DFT-PBEsol predicts that GaN:Gd (16.7 cat%), layered hexagonal structure with the layers fixed flat (epitaxially strained to the (0001) plane of the wurtzite phase at -1% biaxial strain, single Ga₄₀Gd₈N₄₈ SQS) (remark: the same calculation in HSE06 missed its lab check; 4f levels left out) has a computed VBM–CBM gap (counting any defect levels) of 1.56 eV.
DFT (LDA) predicts that polar orthorhombic (Pca21) Hf0.5Zr0.5O2 with Zn on 9.38% of the cation sites and compensating vacancies on 4.69% of the O sites (stress-free, one quasi-random Zr15Hf14Zn3O61 cell) (remark: not checked against measurements) has a computed VBM–CBM gap (counting any defect levels) of 3.37 eV.
optB86b-vdW gives a 3-layer stack of GaS in AbbA CaaC AbbA stacking (stacking notation starts at the bottom, capitals mark anions) (remark: not checked against measurements) a computed VBM–CBM gap of 1.90 eV.
HSE06 on r²SCAN+rVV10 geometries gives non-polar orthorhombic (Pbcn) HfO2 with La on 3.12% of the cation sites, Sc on 3.12% of the cation sites and compensating vacancies on 1.56% of the O sites (stress-free, one quasi-random Hf30LaScO63 cell) (remark: not checked against measurements) a computed VBM–CBM gap (counting any defect levels) of 5.19 eV.
r²SCAN+rVV10 predicts that perovskite-phase SrTiO₃ with 1 zinc and 2 tantalum co-substituted for titanium in every 4 formula units (space group P1, fully optimized lattice, most stable atomic arrangement found) (remark: not checked against measurements) has a computed VBM–CBM gap of 1.64 eV.
DFT (LDA) predicts that the tetragonal P42/nmc phase of Hf₀.₅Zr₀.₅O₂ with 3.12% of the O sublattice left vacant without charge compensation (epitaxially strained to the (001) plane of the polar phase at 0% biaxial strain, in its own lowest-energy orientation, single Hf₁₆Zr₁₆O₆₂ SQS) (remark: not checked against measurements) has a computed VBM–CBM gap (counting any defect levels) of 0.97 eV.
DFT (r2SCAN) gives polar orthorhombic (Pca21) ZrO2 with Gd on 6.25% of the cation sites and compensating vacancies on 1.56% of the O sites (clamped to the polar phase's (001) plane at 0% biaxial strain, in its own lowest orientation, one quasi-random Zr30Gd2O63 cell) (remark: not checked against measurements; 4f levels left out) a computed VBM–CBM gap (counting any defect levels) of 3.99 eV.
HSE06 on r²SCAN+rVV10 geometries predicts that a 4-layer stack of BN in Ab Ca Bc Cb stacking (stacking notation starts at the bottom, capitals mark anions) (remark: not checked against measurements) has a computed VBM–CBM gap of 5.55 eV.